r²SCAN run on L12 Al3Sc(111) / about 5 Å of melt-quenched TiN / L12 Al3Sc(111) junction, mean of 3 small samples, listed from the bottom up, close-packed rows parallel, the two leads aligned (remark: this method missed its lab check; a learned potential made the glass; the film has reacted with the leads) finished: rigid work of separation at the weakest rigid cut = 2.44 J/m^2, work of separation after relaxation at the weakest rigid cleavage plane = 2.20 J/m^2
r²SCAN run on fcc Rh(111) / ~15 Å melt-quenched TaN / fcc Rh(111) junction, mean of 3 small samples, listed from the bottom up, close-packed rows parallel, the two leads aligned (remark: this method missed its lab check; a learned potential made the glass; it has moments that may be an artifact) finished: rigid work of separation at the weakest rigid cut = 3.53 J/m^2, work of separation after relaxation at the weakest rigid cleavage plane = 3.35 J/m^2